Computed values

reaction Mo(N(CH3)2)4(g) + 2 CH3OH(g) → Mo(s) + 4 HN(CH3)2(g) + 2 HCHO(g) by ωB97M(2) with measured sublimation enthalpies (remark: the same calculation in ωB97M-V missed its lab check) -> reaction enthalpy ΔH at T = 298 K -0.01 eV
zinc-blende GaAs (F-43m), As–Sn complex (As_Ga–Sn_Ga), charge 0, spin 1/2, about Cs symmetry, nucleus: Sn with 4 As at 2.57 to 2.61 Å, part of the defect, 4.87 Å from the atom with the most spin by r²SCAN on HSE06 geometries -> Voronoi spin population of the atom 0.006 electrons
c-Si, Bi–Zn complex (Bi_Si–Zn_Si), charge 0, spin 1/2, about Cs symmetry, nucleus: Si with 1 Zn at 2.33 Å and 3 Si at 2.33 to 2.35 Å, 4.03 Å from the atom with the most spin, mean of 2 alike by HSE (remark: probably depends on the cell's size; rough, as it's sensitive to the k-mesh; the isotropic part lacks core polarization) -> ²⁹Si A-tensor principal component of least magnitude -1.32 MHz, median-magnitude eigenvalue of A(²⁹Si) -2.14 MHz, ²⁹Si HF tensor principal value Aii (largest in magnitude) -19.0 MHz
surface-hydroxylated m-ZrO2(-111) (4.5 OH_br/nm²), surface Zr atom (bonded to 6 O, and to O of the adsorbate; 1.3 Å below the adsorbate-free surface's top heavy atom) beside intact adsorbed H2O2, adsorption density 0.75 nm⁻² by PBEsol ΔSCF on r²SCAN+rVV10 geometries (remark: its lab check passed, but had no case like this; its calibration, in a metal, may not carry over; at best metastable, as a reacted form is lower; a bond of the surface opens; less sure for a transition metal in a compound) -> Zr 3d5/2 BE (vs. E_vac of the adsorbate-free surface, one-point calibration to experiment) 186.07 eV
amorphous In-Zn-O with In:Zn = 2:1, O atom (neighbours Zn at 1.90 Å (which has 4 O), In at 2.07 Å (4 O), In at 2.10 Å (6 O); 3.11 Å from the defect) at an O vacancy holding two H (charge 0; as two H on metals; the missing O was bonded to 3 In and 1 Zn; nearest metals In at 2.0 Å, In at 2.1 Å, In at 2.4 Å, Zn at 2.7 Å and In at 3.3 Å) by LAK on r²SCAN geometries (remark: such values missed their lab check; a learned potential made the glass) -> ¹⁷O quadrupolar coupling constant C_Q 3.94 MHz, quadrupole asymmetry parameter η 0.66
hydroxylated monoclinic HfO2(001) surface carrying 7.6 bridging OH per nm², ordered monolayer of the aminosilane C12H29NSi (O-H* + R-SiMe2(NMe2) → O-SiMe2R* + HNMe2, R = octyl), coverage 2.53 molecules nm⁻², 2 per surface cell by rev-vdW-DF2 (remark: this kind of calculation missed its lab check) -> monolayer thickness (top atom of the uncoated surface to top atom of the molecules, excluding H) 7.7 Å
In-N bond breaking by HCl(aq) in InN modeled as an In(NH2)2(NH3)-NHIn(NH2)2(NH3) cluster, 1 M pre-complexed etchant, +3 explicit H2O, new metal-ligand bond forms first by ωB97M-V/C-PCM//B3LYP-D4 (remark: this method missed its lab check; the change with temperature is unreliable; the metal has fewer neighbors than in many solids, so may react far more easily than its film; the metal may hold too few waters; ωB97M-V's barriers on metals are below measured ones; forms with a further bridge, which can be much lower, were left out) -> log10 of the per-bond transition state theory rate in s⁻¹ at 80 °C with 1 M preformed etchant complex 2.4
β-Ga2O3 (C2/m), F on O's site next to a vacancy of Ga, on the Ga site with 4 O neighbours at a mean 1.84 Å and the O site with 3 Ga neighbours at a mean 1.91 Å, net spin 1 μB at charge -1 and 0 μB at charge -2, in a metastable form at charge -2 by DD-r²SCAN (remark: such values missed their lab check) -> emission FWHM at 0 K for electron capture in charge state -1 0.59 eV
vacant Ge site near the interface between a SiO2 layer and the underlying Si0.75Ge0.25(110) held at the in-plane lattice constant of Si, 2.6 Å from the interface 2 plane, in Si0.75Ge0.25, coordinated to 4 Si by HSE (remark: one site in one model; includes a wider rearrangement of the stack; the defect moves or rebonds away from this site; not converged with the cell's size; this method missed its lab check; includes rebonding) -> vertical charge transition level above the Si0.75Ge0.25 VBM (charge 0 → -1) 1.01 eV, ionic relaxation energy in charge state -1 after a vertical transition from charge state 0 0.35 eV, vertical charge transition level above the Si0.75Ge0.25 VBM (charge -1 → 0) 0.27 eV, ionic relaxation energy in charge state 0 after a vertical transition from charge state -1 0.38 eV, configuration-coordinate difference ΔQ between the 0 and -1 charge states 12.4 amu^½ Å
(101) face of α-cristobalite (SiO2) bearing 4.9 single silanols (≡Si–OH) per square nanometre, reaction OH* + AcOH → OAc* + H2O (surface group's replacement), computational cell spanning 1.63 nm^2 by r²SCAN+rVV10 -> calculated energy gap of the unreacted thin slab including surface states 6.71 eV, calculated band gap of the thin slab at the transition state (surface states included) 5.91 eV, calculated energy gap of the reacted thin slab including surface states once any gaseous product has left 5.84 eV
amorphous In-Ga-O with In:Ga = 1:1, O atom (bonded to 2 In and 1 Ga; 2.43 Å from the defect) at an O vacancy with one H 2.4 Å away (charge -1; as H on metal; the missing O was bonded to 1 In and 2 Ga; the metals nearest to the vacant site are Ga at 1.3 Å, In at 1.9 Å, Ga at 2.2 Å, Ga at 3.6 Å and In at 3.6 Å) by HSE06 on r²SCAN geometries (remark: such values missed their lab check; a learned potential made the glass; metals trap two of the electrons, and in HSE06 such forms are almost never as stable as charge +1) -> ¹⁷O quadrupolar coupling constant C_Q 6.22 MHz
HfZrO4 (Cmmm), Co-on-Hf substitution, optimal growth conditions for doping, Co at -1.77 eV and Hf at -9.21 eV on a chemical-potential scale where the pure elements are 0 by r²SCAN with HSE06 band edges (remark: the host itself is unstable; the chemical potentials are unsure; not checked against measurements) -> E_form (EF at midgap) 0.59 eV
wurtzite GaN (P63mc), S–vacancy complex (S_N–V_N), charge 0, Cs symmetry, local vibrational mode: the 3rd highest of 3, in a phonon gap by RPBE at r²SCAN's lattice (remark: its lab check passed, but had no case like this; the structure may be metastable in r2SCAN) -> harmonic vibrational frequency 354 cm^-1
amorphous In-Zn-O with In:Zn = 1:3, O atom (bonded to 3 In; 2.57 Å from the defect) at interstitial H (charge -1; as a hydroxyl; nearest metals In at 2.4 Å, In at 2.5 Å, Zn at 2.6 Å, Zn at 2.8 Å and In at 3.0 Å) by r²SCAN (remark: not checked against measurements; a learned potential made the glass; it may ionize in a larger cell; metals trap two of the electrons, and in HSE06 such forms are almost never as stable as charge +1; without the cell's charged background, about 0.2 eV higher per unit of positive charge; with the core hole its sign may differ) -> O 1s binding energy shift without final-state effects, relative to the O average in the defect-free film -0.43 eV, O 1s BE shift (initial state only, same atom, defective minus pristine) -0.11 eV
reaction Ni(tmeda)Cl2* → Ni(CH3N(CH3)CH2CHN(CH3)CH3)Cl2* + H* on Al/Ni-terminated NiAl(110) precovered with 21.9 Ni per nm², 1.64 nm² cell, tmeda: tetramethylethylenediamine by harmonic transition-state theory on RPBE//rev-vdW-DF2 (remark: may include the slab's own magnetism; the barrier may be too low, as DFT didn't follow the whole path; may be too fast, as any rise to the separated fragments isn't counted; may be bound too weakly, as this method favours another spin) -> log10 of the fraction of gas-phase collisions with the surface that lead to reaction at 300 °C -10.2
monoclinic InGaZnO4 (P2/m), Mg–F complex (Mg_Zn–F_i), ordered cations, spin moment of 2 μB in the +1 charge state and 1 μB in the 0 charge state, with the 0 state in a metastable geometry by HSE (remark: the same atoms are lower as another defect; the spin is unsure; from an extrapolated curve; such values missed their lab check) -> lattice relaxation energy in charge state +1, starting from the relaxed structure of charge state 0 1.20 eV, SHR in charge state +1, from the geometry of charge state 0 43
cubic CoSi (P213), I interstitial defect, I_Si plus the kicked-out Si atom, p_HI = p_H2 = 1 bar, competing compounds not considered by r²SCAN (remark: not checked against measurements; the small cell strains the interstitial, raising its energy) -> common logarithm of the equilibrium I-to-host atom ratio in solid solution at 100 °C -173.0, common logarithm of the equilibrium I-to-host atom ratio in solid solution at 400 °C -98.3, common logarithm of the equilibrium I-to-host atom ratio in solid solution at 800 °C -63.6
clean (10-10)-oriented AlN surface, O atom (in C12H10Co2O6; bonded to C, and to Al of the surface; O-C 1.19 Å, O-surface Al 2.02 Å) of reacted dicobalt hexacarbonyl tert-butylacetylene (rearranged), adsorption density 0.59 nm⁻² by r²SCAN ΔSCF on r²SCAN+rVV10 geometries (remark: not checked against measurements; other products may be lower) -> initial-state part of the O 1s shift (relative to O bonded to C in gaseous CCTBA) 0.58 eV
ferroelectric LiTaO3 (R3c), Co on Li's site by HSE (remark: this method missed its lab check on levels) -> ZPL position for electron capture by a center of charge +2 3.52 eV, E_rel (e⁻ capture at q = +2) 1.16 eV, mean energy of the phonons coupled to electron capture by a center of charge +2 72 meV, HR factor S, lower limit (e⁻ capture, charge state +2) 16.2, classical barrier height Eb for radiationless electron capture at defect charge +2 1.20 eV, emission peak energy for radiative electron capture in charge state +2 2.36 eV
bare Pt(111), one impact of a neutral 4 eV Xe atom, incident at 45° from the normal, on a line that passes 0.89 Å from Pt at the top and 1.11 Å from Pt at the top, slab at 0 K by RPBE molecular dynamics (remark: not checked against measurements; one trajectory, not a mean) -> maximum depth d_max of Xe below the topmost host atom (negative above it) -2.15 Å, maximum recoil energy ER,max over slab atoms 0.62 eV
4H-SiC, Al–B complex (Al_Si–B_C), lowest formation energy configuration for each q by HSE (remark: not checked against measurements) -> lowest principal elastic dipole moment at charge 0 (positive sign: defect expands the lattice) 2.7 eV, intermediate eigenvalue of the elastic dipole tensor in charge state 0 (positive for lattice expansion) 16.0 eV, P1 in the 0 charge state (elastic dipole principal values ordered P1 ≥ P2 ≥ P3, positive for dilatation of the crystal) 17.0 eV
a-InGaZnO (In:Ga:Zn = 1:1:2), O atom (bonded to 3 In and 1 Zn; 2.66 Å from the defect) at an O vacancy holding one H (charge +1; as H on metal; the missing O was bonded to 1 In, 1 Ga and 2 Zn; nearest metals Ga at 1.8 Å, Zn at 2.2 Å, In at 2.5 Å, Zn at 2.9 Å and Ga at 3.2 Å) by HSE06 on r²SCAN geometries (remark: such values missed their lab check; a learned potential made the glass; the sign means little, as η is near 1) -> ¹⁷O quadrupolar coupling constant C_Q -1.73 MHz
a single Cu adatom on Ge(100)-(2×1), with one H on each dimer atom by r²SCAN+rVV10 (remark: this method missed its lab check on barriers; a lower route may have been missed; the adatom is metastable, as it's lower once it enters or rearranges the surface; it may sink or react before it hops) -> minimum activation energy for surface diffusion by hopping 0.501 eV, Ea for hopping along the second-fastest diffusion direction 0.658 eV
InGaAs2, recoil event initiated on the gallium sublattice, CuAu ordered zinc-blende supercell of 144 atoms at 0 K, atom with 4 As bonds kicked with 8.29 eV along [-0.75 1 0.93], 65° off the nearest bond direction, passing within 2.0 Å of the In atom 3.6 Å ahead, single trajectory by r²SCAN molecular dynamics -> PKA displacement magnitude Δr(t = 5.19 fs) 0.25 Å, PKA displacement magnitude Δr(t = 7.56 fs) 0.36 Å, PKA displacement magnitude Δr(t = 12.4 fs) 0.58 Å, PKA displacement magnitude Δr(t = 17.38 fs) 0.81 Å, PKA displacement magnitude Δr(t = 27.81 fs) 1.25 Å, PKA displacement magnitude Δr(t = 39.04 fs) 1.70 Å